DFT results

crystal & case & method & remark & log10 of the first-order rate constant for reaction of the adsorbed species, in s⁻¹, at 250 °C \\
\hline
methyl-functionalized amorphous SiO$_2$ (model of SiOCH) with 2.8 Si-CH$_3$/nm² and 1.4 OH/nm² & reaction C-H* + RuO4 → C-(RuO4·H)* at a full inhibitor layer of butylphosphonic acid (bound by BuPO3H2 + OH* → PC4H10O3* + H2O; 0.7 per nm²), 1.45 nm² surface unit cell, gas-phase pressure of 10 Pa & transition-state theory on rev-vdW-DF2//r2SCAN+rVV10 & not checked against measurements; one patch of a glass that a learned potential made; the slab may have a lower form; with estimated vibrations & 1.6 \\
amorphous Si$_3$N$_4$ surface with 4.3 NH$_2$ nm⁻² and 4.3 NH nm⁻² & reaction N-H* + MoCp2H2 → N-MoH2(C5H5)* + CpH (MoCp2H2 = bis(cyclopentadienyl)dihydridomolybdenum) at a full inhibitor layer of acetylacetone (enol) (bound by Hacac + NH2* → C5H7O2* + NH3; 3.4 per nm²), 1.16 nm² surface unit cell, gas-phase pressure of 10 Pa & transition-state theory on rev-vdW-DF2//r2SCAN+rVV10 & not checked against measurements; a structure isn't fully relaxed; from a constrained structure, not a true saddle; its edge-sharing tetrahedra may be unusually reactive; one patch of a glass that a learned potential made; the slab has a lower form; with estimated vibrations & -62.6 \\